Computed values

| Formula | Symmetry | Method | K0 [GPa] |
|---|---|---|---|
| Zn5S2SeTe2 | I-4m2 | Stillinger-Weber (force field) | 86 |